DFT results

binary-encounter-Bethe (BEB) theory on Hartree-Fock orbitals with an ωB97M-V threshold predicts that gaseous GeH2(OH) (name: dihydrido(hydroxo)germanium) (remark: not checked against measurements) has a Maxwell-averaged electron ionisation rate coefficient ⟨σv⟩ at Te = 2 eV of 2.5e-16 m³/s, a Maxwell-averaged electron ionisation rate coefficient ⟨σv⟩ at Te = 3 eV of 1.6e-15 m³/s, a Maxwell-averaged electron ionisation rate coefficient ⟨σv⟩ at Te = 5 eV of 9.1e-15 m³/s and a Maxwell-averaged electron ionisation rate coefficient ⟨σv⟩ at Te = 10 eV of 4.3e-14 m³/s.
binary-encounter-Bethe (BEB) theory on Hartree-Fock orbitals with an ωB97M-V threshold gives gaseous V(OiPr) (name: isopropoxovanadium) (remark: not checked against measurements; Hartree-Fock's electronic state may differ from DFT's) a Maxwell-averaged electron ionisation rate coefficient ⟨σv⟩ at Te = 2 eV of 1.2e-15 m³/s, a Maxwell-averaged electron ionisation rate coefficient ⟨σv⟩ at Te = 3 eV of 5.6e-15 m³/s, a Maxwell-averaged electron ionisation rate coefficient ⟨σv⟩ at Te = 5 eV of 2.5e-14 m³/s and a Maxwell-averaged electron ionisation rate coefficient ⟨σv⟩ at Te = 10 eV of 1e-13 m³/s.
binary-encounter-Bethe (BEB) theory on Hartree-Fock orbitals with an ωB97M-V threshold gives gaseous MoF3Cl (name: chlorotrifluoromolybdenum) (remark: not checked against measurements; Hartree-Fock's electronic state may differ from DFT's) a Maxwell-averaged electron ionisation rate coefficient ⟨σv⟩ at Te = 2 eV of 1.3e-16 m³/s, a Maxwell-averaged electron ionisation rate coefficient ⟨σv⟩ at Te = 3 eV of 1.1e-15 m³/s, a Maxwell-averaged electron ionisation rate coefficient ⟨σv⟩ at Te = 5 eV of 7.9e-15 m³/s and a Maxwell-averaged electron ionisation rate coefficient ⟨σv⟩ at Te = 10 eV of 4.9e-14 m³/s.
binary-encounter-Bethe (BEB) theory on Hartree-Fock orbitals with an ωB97M-V threshold gives gaseous TaMeCl (name: chloro(methyl)tantalum) (remark: not checked against measurements; Hartree-Fock's electronic state may differ from DFT's; a ground state's spin is unsure) a Maxwell-averaged electron ionisation rate coefficient ⟨σv⟩ at Te = 2 eV of 7.1e-16 m³/s, a Maxwell-averaged electron ionisation rate coefficient ⟨σv⟩ at Te = 3 eV of 4.3e-15 m³/s, a Maxwell-averaged electron ionisation rate coefficient ⟨σv⟩ at Te = 5 eV of 2.2e-14 m³/s and a Maxwell-averaged electron ionisation rate coefficient ⟨σv⟩ at Te = 10 eV of 9.7e-14 m³/s.
binary-encounter-Bethe (BEB) theory on Hartree-Fock orbitals with an ωB97M-V threshold gives gaseous CF3C≡CF (name: tetrafluoropropyne) (remark: not checked against measurements) a Maxwell-averaged electron ionisation rate coefficient ⟨σv⟩ at Te = 2 eV of 6.2e-17 m³/s, a Maxwell-averaged electron ionisation rate coefficient ⟨σv⟩ at Te = 3 eV of 6.4e-16 m³/s, a Maxwell-averaged electron ionisation rate coefficient ⟨σv⟩ at Te = 5 eV of 5.2e-15 m³/s and a Maxwell-averaged electron ionisation rate coefficient ⟨σv⟩ at Te = 10 eV of 3.5e-14 m³/s.
binary-encounter-Bethe (BEB) theory on Hartree-Fock orbitals with an ωB97M-V threshold predicts that gaseous TiMeF (name: fluoro(methyl)titanium) (remark: not checked against measurements; Hartree-Fock's electronic state may differ from DFT's) has a Maxwell-averaged electron ionisation rate coefficient ⟨σv⟩ at Te = 2 eV of 3.8e-16 m³/s, a Maxwell-averaged electron ionisation rate coefficient ⟨σv⟩ at Te = 3 eV of 2.2e-15 m³/s, a Maxwell-averaged electron ionisation rate coefficient ⟨σv⟩ at Te = 5 eV of 1.2e-14 m³/s and a Maxwell-averaged electron ionisation rate coefficient ⟨σv⟩ at Te = 10 eV of 5.5e-14 m³/s.
binary-encounter-Bethe (BEB) theory on Hartree-Fock orbitals with an ωB97M-V threshold gives gaseous SiMeBr (name: bromo(methyl)silicon) (remark: not checked against measurements) a Maxwell-averaged electron ionisation rate coefficient ⟨σv⟩ at Te = 2 eV of 4.8e-16 m³/s, a Maxwell-averaged electron ionisation rate coefficient ⟨σv⟩ at Te = 3 eV of 3.4e-15 m³/s, a Maxwell-averaged electron ionisation rate coefficient ⟨σv⟩ at Te = 5 eV of 1.9e-14 m³/s and a Maxwell-averaged electron ionisation rate coefficient ⟨σv⟩ at Te = 10 eV of 8.7e-14 m³/s.
binary-encounter-Bethe (BEB) theory on Hartree-Fock orbitals with an ωB97M-V threshold predicts that gaseous TaPhF4 (name: tetrafluoro(phenyl)tantalum) (remark: not checked against measurements; Hartree-Fock's electronic state may differ from DFT's) has a Maxwell-averaged electron ionisation rate coefficient ⟨σv⟩ at Te = 2 eV of 3.2e-16 m³/s, a Maxwell-averaged electron ionisation rate coefficient ⟨σv⟩ at Te = 3 eV of 2.5e-15 m³/s, a Maxwell-averaged electron ionisation rate coefficient ⟨σv⟩ at Te = 5 eV of 1.7e-14 m³/s and a Maxwell-averaged electron ionisation rate coefficient ⟨σv⟩ at Te = 10 eV of 1e-13 m³/s.
binary-encounter-Bethe (BEB) theory on Hartree-Fock orbitals with an ωB97M-V threshold gives gaseous SnH3(vinyl) (name: trihydrido(vinyl)tin) (remark: not checked against measurements) a Maxwell-averaged electron ionisation rate coefficient ⟨σv⟩ at Te = 2 eV of 2.6e-16 m³/s, a Maxwell-averaged electron ionisation rate coefficient ⟨σv⟩ at Te = 3 eV of 2.2e-15 m³/s, a Maxwell-averaged electron ionisation rate coefficient ⟨σv⟩ at Te = 5 eV of 1.5e-14 m³/s and a Maxwell-averaged electron ionisation rate coefficient ⟨σv⟩ at Te = 10 eV of 7.5e-14 m³/s.
binary-encounter-Bethe (BEB) theory on Hartree-Fock orbitals with an ωB97M-V threshold gives gaseous CF3CN (name: trifluoroacetonitrile) (remark: not checked against measurements) a Maxwell-averaged electron ionisation rate coefficient ⟨σv⟩ at Te = 2 eV of 1.8e-17 m³/s, a Maxwell-averaged electron ionisation rate coefficient ⟨σv⟩ at Te = 3 eV of 2.8e-16 m³/s, a Maxwell-averaged electron ionisation rate coefficient ⟨σv⟩ at Te = 5 eV of 3.2e-15 m³/s and a Maxwell-averaged electron ionisation rate coefficient ⟨σv⟩ at Te = 10 eV of 2.6e-14 m³/s.
binary-encounter-Bethe (BEB) theory on Hartree-Fock orbitals with an ωB97M-V threshold predicts that gaseous Ba(OH)2 (name: dihydroxobarium) (remark: not checked against measurements; too low, as an outer core shell is left out) has a Maxwell-averaged electron ionisation rate coefficient ⟨σv⟩ at Te = 2 eV of 4e-16 m³/s, a Maxwell-averaged electron ionisation rate coefficient ⟨σv⟩ at Te = 3 eV of 2.7e-15 m³/s, a Maxwell-averaged electron ionisation rate coefficient ⟨σv⟩ at Te = 5 eV of 1.5e-14 m³/s and a Maxwell-averaged electron ionisation rate coefficient ⟨σv⟩ at Te = 10 eV of 6.6e-14 m³/s.
binary-encounter-Bethe (BEB) theory on Hartree-Fock orbitals with an ωB97M-V threshold predicts that gaseous FeBr(CO)3 (name: bromotricarbonyliron) (remark: not checked against measurements; Hartree-Fock's electronic state may differ from DFT's; a ground state's spin is unsure) has a Maxwell-averaged electron ionisation rate coefficient ⟨σv⟩ at Te = 2 eV of 3.4e-16 m³/s, a Maxwell-averaged electron ionisation rate coefficient ⟨σv⟩ at Te = 3 eV of 2.5e-15 m³/s, a Maxwell-averaged electron ionisation rate coefficient ⟨σv⟩ at Te = 5 eV of 1.6e-14 m³/s and a Maxwell-averaged electron ionisation rate coefficient ⟨σv⟩ at Te = 10 eV of 8.5e-14 m³/s.
binary-encounter-Bethe (BEB) theory on Hartree-Fock orbitals with an ωB97M-V threshold predicts that gaseous ZnHCl (name: chlorohydridozinc) (remark: not checked against measurements) has a Maxwell-averaged electron ionisation rate coefficient ⟨σv⟩ at Te = 2 eV of 1.4e-16 m³/s, a Maxwell-averaged electron ionisation rate coefficient ⟨σv⟩ at Te = 3 eV of 1.3e-15 m³/s, a Maxwell-averaged electron ionisation rate coefficient ⟨σv⟩ at Te = 5 eV of 9.1e-15 m³/s and a Maxwell-averaged electron ionisation rate coefficient ⟨σv⟩ at Te = 10 eV of 4.7e-14 m³/s.
binary-encounter-Bethe (BEB) theory on Hartree-Fock orbitals with an ωB97M-V threshold predicts that gaseous BMe(NH2) (name: amido(methyl)boron) (remark: not checked against measurements) has a Maxwell-averaged electron ionisation rate coefficient ⟨σv⟩ at Te = 2 eV of 4.7e-16 m³/s, a Maxwell-averaged electron ionisation rate coefficient ⟨σv⟩ at Te = 3 eV of 2.5e-15 m³/s, a Maxwell-averaged electron ionisation rate coefficient ⟨σv⟩ at Te = 5 eV of 1.2e-14 m³/s and a Maxwell-averaged electron ionisation rate coefficient ⟨σv⟩ at Te = 10 eV of 5.6e-14 m³/s.
binary-encounter-Bethe (BEB) theory on Hartree-Fock orbitals with an ωB97M-V threshold predicts that gaseous IO2 (name: iodine dioxide) (remark: not checked against measurements; its ionization threshold is unsure) has a Maxwell-averaged electron ionisation rate coefficient ⟨σv⟩ at Te = 2 eV of 9.1e-17 m³/s, a Maxwell-averaged electron ionisation rate coefficient ⟨σv⟩ at Te = 3 eV of 8.7e-16 m³/s, a Maxwell-averaged electron ionisation rate coefficient ⟨σv⟩ at Te = 5 eV of 6.6e-15 m³/s and a Maxwell-averaged electron ionisation rate coefficient ⟨σv⟩ at Te = 10 eV of 3.9e-14 m³/s.
binary-encounter-Bethe (BEB) theory on Hartree-Fock orbitals with an ωB97M-V threshold gives gaseous Ir(Me-amd)(CO)2 (name: dicarbonyl(N,N'-dimethylacetamidinato)iridium) (remark: not checked against measurements; Hartree-Fock's electronic state may differ from DFT's) a Maxwell-averaged electron ionisation rate coefficient ⟨σv⟩ at Te = 2 eV of 8.6e-16 m³/s, a Maxwell-averaged electron ionisation rate coefficient ⟨σv⟩ at Te = 3 eV of 5.5e-15 m³/s, a Maxwell-averaged electron ionisation rate coefficient ⟨σv⟩ at Te = 5 eV of 3.1e-14 m³/s and a Maxwell-averaged electron ionisation rate coefficient ⟨σv⟩ at Te = 10 eV of 1.6e-13 m³/s.
binary-encounter-Bethe (BEB) theory on Hartree-Fock orbitals with an ωB97M-V threshold gives gaseous Ni(OH)(acac) (name: (acetylacetonato)(hydroxo)nickel) (remark: not checked against measurements; its ionization threshold is unsure; Hartree-Fock's electronic state may differ from DFT's) a Maxwell-averaged electron ionisation rate coefficient ⟨σv⟩ at Te = 2 eV of 3.2e-16 m³/s, a Maxwell-averaged electron ionisation rate coefficient ⟨σv⟩ at Te = 3 eV of 2.5e-15 m³/s, a Maxwell-averaged electron ionisation rate coefficient ⟨σv⟩ at Te = 5 eV of 1.7e-14 m³/s and a Maxwell-averaged electron ionisation rate coefficient ⟨σv⟩ at Te = 10 eV of 9.7e-14 m³/s.
binary-encounter-Bethe (BEB) theory on Hartree-Fock orbitals with an ωB97M-V threshold predicts that gaseous CFBr3 (name: tribromofluoromethane) (remark: not checked against measurements) has a Maxwell-averaged electron ionisation rate coefficient ⟨σv⟩ at Te = 2 eV of 2.9e-16 m³/s, a Maxwell-averaged electron ionisation rate coefficient ⟨σv⟩ at Te = 3 eV of 2.6e-15 m³/s, a Maxwell-averaged electron ionisation rate coefficient ⟨σv⟩ at Te = 5 eV of 1.8e-14 m³/s and a Maxwell-averaged electron ionisation rate coefficient ⟨σv⟩ at Te = 10 eV of 9.5e-14 m³/s.
binary-encounter-Bethe (BEB) theory on Hartree-Fock orbitals with an ωB97M-V threshold gives gaseous HfCpH (name: (cyclopentadienyl)hydridohafnium) (remark: not checked against measurements; Hartree-Fock's electronic state may differ from DFT's; a ground state's spin is unsure; spin-contaminated; a structure keeps a stray imaginary mode) a Maxwell-averaged electron ionisation rate coefficient ⟨σv⟩ at Te = 2 eV of 1.9e-15 m³/s, a Maxwell-averaged electron ionisation rate coefficient ⟨σv⟩ at Te = 3 eV of 9.1e-15 m³/s, a Maxwell-averaged electron ionisation rate coefficient ⟨σv⟩ at Te = 5 eV of 3.9e-14 m³/s and a Maxwell-averaged electron ionisation rate coefficient ⟨σv⟩ at Te = 10 eV of 1.5e-13 m³/s.
binary-encounter-Bethe (BEB) theory on Hartree-Fock orbitals with an ωB97M-V threshold gives gaseous Zn(O2CH) (name: (formato)zinc) (remark: not checked against measurements) a Maxwell-averaged electron ionisation rate coefficient ⟨σv⟩ at Te = 2 eV of 2.4e-16 m³/s, a Maxwell-averaged electron ionisation rate coefficient ⟨σv⟩ at Te = 3 eV of 1.6e-15 m³/s, a Maxwell-averaged electron ionisation rate coefficient ⟨σv⟩ at Te = 5 eV of 8.8e-15 m³/s and a Maxwell-averaged electron ionisation rate coefficient ⟨σv⟩ at Te = 10 eV of 4.4e-14 m³/s.
binary-encounter-Bethe (BEB) theory on Hartree-Fock orbitals with an ωB97M-V threshold gives gaseous ReBr3 (name: rhenium tribromide) (remark: not checked against measurements; Hartree-Fock's electronic state may differ from DFT's) a Maxwell-averaged electron ionisation rate coefficient ⟨σv⟩ at Te = 2 eV of 4.5e-16 m³/s, a Maxwell-averaged electron ionisation rate coefficient ⟨σv⟩ at Te = 3 eV of 3.8e-15 m³/s, a Maxwell-averaged electron ionisation rate coefficient ⟨σv⟩ at Te = 5 eV of 2.5e-14 m³/s and a Maxwell-averaged electron ionisation rate coefficient ⟨σv⟩ at Te = 10 eV of 1.2e-13 m³/s.
binary-encounter-Bethe (BEB) theory on Hartree-Fock orbitals with an ωB97M-V threshold predicts that gaseous ZnEt(NHtBu) (name: (tert-butylamido)(ethyl)zinc) (remark: not checked against measurements) has a Maxwell-averaged electron ionisation rate coefficient ⟨σv⟩ at Te = 2 eV of 6.5e-16 m³/s, a Maxwell-averaged electron ionisation rate coefficient ⟨σv⟩ at Te = 3 eV of 4.5e-15 m³/s, a Maxwell-averaged electron ionisation rate coefficient ⟨σv⟩ at Te = 5 eV of 2.7e-14 m³/s and a Maxwell-averaged electron ionisation rate coefficient ⟨σv⟩ at Te = 10 eV of 1.4e-13 m³/s.
binary-encounter-Bethe (BEB) theory on Hartree-Fock orbitals with an ωB97M-V threshold gives gaseous GeH3(NHMe) (name: (methylamino)germane) (remark: not checked against measurements) a Maxwell-averaged electron ionisation rate coefficient ⟨σv⟩ at Te = 2 eV of 2.8e-16 m³/s, a Maxwell-averaged electron ionisation rate coefficient ⟨σv⟩ at Te = 3 eV of 2.1e-15 m³/s, a Maxwell-averaged electron ionisation rate coefficient ⟨σv⟩ at Te = 5 eV of 1.3e-14 m³/s and a Maxwell-averaged electron ionisation rate coefficient ⟨σv⟩ at Te = 10 eV of 6.9e-14 m³/s.
binary-encounter-Bethe (BEB) theory on Hartree-Fock orbitals with an ωB97M-V threshold predicts that gaseous SiH3(NEtMe) (name: (ethylmethylamino)silane) (remark: not checked against measurements) has a Maxwell-averaged electron ionisation rate coefficient ⟨σv⟩ at Te = 2 eV of 3.9e-16 m³/s, a Maxwell-averaged electron ionisation rate coefficient ⟨σv⟩ at Te = 3 eV of 2.8e-15 m³/s, a Maxwell-averaged electron ionisation rate coefficient ⟨σv⟩ at Te = 5 eV of 1.8e-14 m³/s and a Maxwell-averaged electron ionisation rate coefficient ⟨σv⟩ at Te = 10 eV of 9.7e-14 m³/s.
binary-encounter-Bethe (BEB) theory on Hartree-Fock orbitals with an ωB97M-V threshold gives gaseous InFCl (name: chlorofluoroindium) (remark: not checked against measurements) a Maxwell-averaged electron ionisation rate coefficient ⟨σv⟩ at Te = 2 eV of 1.5e-16 m³/s, a Maxwell-averaged electron ionisation rate coefficient ⟨σv⟩ at Te = 3 eV of 1.3e-15 m³/s, a Maxwell-averaged electron ionisation rate coefficient ⟨σv⟩ at Te = 5 eV of 9.1e-15 m³/s and a Maxwell-averaged electron ionisation rate coefficient ⟨σv⟩ at Te = 10 eV of 4.9e-14 m³/s.
binary-encounter-Bethe (BEB) theory on Hartree-Fock orbitals with an ωB97M-V threshold predicts that gaseous B(SH)2 (name: bis(sulfanyl)boron) (remark: not checked against measurements) has a Maxwell-averaged electron ionisation rate coefficient ⟨σv⟩ at Te = 2 eV of 4.8e-16 m³/s, a Maxwell-averaged electron ionisation rate coefficient ⟨σv⟩ at Te = 3 eV of 3.1e-15 m³/s, a Maxwell-averaged electron ionisation rate coefficient ⟨σv⟩ at Te = 5 eV of 1.7e-14 m³/s and a Maxwell-averaged electron ionisation rate coefficient ⟨σv⟩ at Te = 10 eV of 7.9e-14 m³/s.
binary-encounter-Bethe (BEB) theory on Hartree-Fock orbitals with an ωB97M-V threshold gives gaseous CH2Cl (name: chloromethyl radical) (remark: not checked against measurements) a Maxwell-averaged electron ionisation rate coefficient ⟨σv⟩ at Te = 2 eV of 1.8e-16 m³/s, a Maxwell-averaged electron ionisation rate coefficient ⟨σv⟩ at Te = 3 eV of 1.3e-15 m³/s, a Maxwell-averaged electron ionisation rate coefficient ⟨σv⟩ at Te = 5 eV of 8e-15 m³/s and a Maxwell-averaged electron ionisation rate coefficient ⟨σv⟩ at Te = 10 eV of 4.1e-14 m³/s.
binary-encounter-Bethe (BEB) theory on Hartree-Fock orbitals with an ωB97M-V threshold predicts that gaseous Mg(OAc)2 (name: bis(acetato)magnesium) (remark: not checked against measurements) has a Maxwell-averaged electron ionisation rate coefficient ⟨σv⟩ at Te = 2 eV of 1.2e-16 m³/s, a Maxwell-averaged electron ionisation rate coefficient ⟨σv⟩ at Te = 3 eV of 1.4e-15 m³/s, a Maxwell-averaged electron ionisation rate coefficient ⟨σv⟩ at Te = 5 eV of 1.2e-14 m³/s and a Maxwell-averaged electron ionisation rate coefficient ⟨σv⟩ at Te = 10 eV of 8e-14 m³/s.
binary-encounter-Bethe (BEB) theory on Hartree-Fock orbitals with an ωB97M-V threshold predicts that gaseous ReI3 (name: rhenium triiodide) (remark: not checked against measurements; Hartree-Fock's electronic state may differ from DFT's) has a Maxwell-averaged electron ionisation rate coefficient ⟨σv⟩ at Te = 2 eV of 9.6e-16 m³/s, a Maxwell-averaged electron ionisation rate coefficient ⟨σv⟩ at Te = 3 eV of 6.9e-15 m³/s, a Maxwell-averaged electron ionisation rate coefficient ⟨σv⟩ at Te = 5 eV of 3.9e-14 m³/s and a Maxwell-averaged electron ionisation rate coefficient ⟨σv⟩ at Te = 10 eV of 1.7e-13 m³/s.
binary-encounter-Bethe (BEB) theory on Hartree-Fock orbitals with an ωB97M-V threshold predicts that gaseous Rh(OAc)3 (name: tris(acetato)rhodium) (remark: not checked against measurements; its ionization threshold is unsure; Hartree-Fock's electronic state may differ from DFT's) has a Maxwell-averaged electron ionisation rate coefficient ⟨σv⟩ at Te = 2 eV of 2.3e-16 m³/s, a Maxwell-averaged electron ionisation rate coefficient ⟨σv⟩ at Te = 3 eV of 2.3e-15 m³/s, a Maxwell-averaged electron ionisation rate coefficient ⟨σv⟩ at Te = 5 eV of 1.9e-14 m³/s and a Maxwell-averaged electron ionisation rate coefficient ⟨σv⟩ at Te = 10 eV of 1.3e-13 m³/s.
binary-encounter-Bethe (BEB) theory on Hartree-Fock orbitals with an ωB97M-V threshold gives gaseous GeCl3(NiPr2) (name: trichloro(diisopropylamino)germane) (remark: not checked against measurements) a Maxwell-averaged electron ionisation rate coefficient ⟨σv⟩ at Te = 2 eV of 4.7e-16 m³/s, a Maxwell-averaged electron ionisation rate coefficient ⟨σv⟩ at Te = 3 eV of 4.2e-15 m³/s, a Maxwell-averaged electron ionisation rate coefficient ⟨σv⟩ at Te = 5 eV of 3.1e-14 m³/s and a Maxwell-averaged electron ionisation rate coefficient ⟨σv⟩ at Te = 10 eV of 1.8e-13 m³/s.
binary-encounter-Bethe (BEB) theory on Hartree-Fock orbitals with an ωB97M-V threshold predicts that gaseous Hf(MeCp) (name: (methylcyclopentadienyl)hafnium) (remark: not checked against measurements; its ionization threshold is unsure; Hartree-Fock's electronic state may differ from DFT's) has a Maxwell-averaged electron ionisation rate coefficient ⟨σv⟩ at Te = 2 eV of 3.5e-15 m³/s, a Maxwell-averaged electron ionisation rate coefficient ⟨σv⟩ at Te = 3 eV of 1.4e-14 m³/s, a Maxwell-averaged electron ionisation rate coefficient ⟨σv⟩ at Te = 5 eV of 5.3e-14 m³/s and a Maxwell-averaged electron ionisation rate coefficient ⟨σv⟩ at Te = 10 eV of 1.8e-13 m³/s.